Simulation summary

- the gas-phase protolysis Cu(dmap)2 + (CH3)2NNH2 → Cu(CH3N(CH3)NH)(dmap) + Hdmap, Hdmap: 1-dimethylamino-2-propanol, dmap: 1-dimethylamino-2-propoxide: ωB97X-D3(BJ) internuclear separation of the reacting Cu–O bond in the first reactant 1.88 angstrom, Cu–O Mayer bond order in the first reactant (reacting bond) 1.17, Hirshfeld charge q_Cu in reactant 1 0.57 e, H–N interatomic distance for the bond undergoing reaction in the second reactant 1.01 angstrom, Mayer bond index for the H-N bond that reacts in the second reactant 0.99